Simulation summary

We ran r2SCAN+rVV10 on the reaction Zn-O + H2O → Zn-OH + H-O of one molecule with one Zn-O bond in amorphous ZnSnO3 (at one 2.06 Å bond picked as typical, with the attacked Zn bonded to 4 O, and the leaving O to 3 Zn and 1 Sn at angles of 86°, 109° and 118° to the bond, with the molecule beside it, before it reacts) (remark: a learned potential made the glass; other bonds change too) and found that its Zn(attacked)–O(leaving) distance is 2.14 Å, its interatomic distance from the attacked Zn center to the O of the reacting molecule is 2.63 Å, its distance between the O of the molecule and the transferred H is 1.05 Å and its distance between the leaving-group oxygen and the transferring hydrogen is 2.87 Å.
When the reaction Zn-O + HBr → Zn-Br + H-O of one molecule with one Zn-O bond in non-crystalline InGaZnO$_4$ (at one 2.05 Å bond picked for a low transition state, with the attacked Zn bonded to 4 O, and the leaving O to 2 Ga and 2 Zn at angles of 99°, 113° and 126° to the bond, in the product) is calculated with r2SCAN+rVV10 (remark: a learned potential made the glass; other bonds change too; the molecule falls apart with no barrier), the Zn(attacked)–O(leaving) distance is 3.02 Å, the interatomic distance from the attacked Zn center to the Br of the reacting molecule is 2.38 Å, the distance between the Br of the molecule and the transferred H is 2.25 Å and the distance between the leaving-group oxygen and the transferring hydrogen is 0.98 Å.